r²SCAN+rVV10 gives the reaction Ga(C2H5)3(g) → Ga(C2H5)2* + C2H5* (dissociative adsorption) at two neighbouring rebonded atoms at a step's foot (bare Si and bare Si) on H-covered Si(001)-(2×1) with rebonded SB step edges, apart from the reacting sites (slab model with a 4.73 nm² lateral cell) a length of the new Ga-Si bond in the product of 2.40 Å and a length of the new C-Si bond in the product of 1.90 Å.